Computed values

Compound; Case; Functional; Remark; Apparent reaction barrier measured from the isolated neutral dangling bond and gaseous H₂O [eV]
unsaturated Ga bond with As_2O back-bonds near the interface of Al₂O₃ on cation-terminated In₀.₅Ga₀.₅As(001); 0.5 Å into the In0.5Ga0.5As from interface 2, the lower cation-terminated (001) face of In0.5Ga0.5As against Al2O3, total charge 0, reaction: Ga• + H2O → Ga-OH + H; r2SCAN+rVV10; "one path at one site in one model; the released atom ends up bonded, not free; not checked against measurements"; 0.16